- one Br atom on free-standing graphene with a divacancy whose 4 rim atoms are replaced by N and O in turn: r2SCAN+rVV10 (remark: bonds of the sheet break open; the atom probably desorbs more easily than it passes) zero-point correction to the barrier to pass through the sheet from where it lands 0.02 eV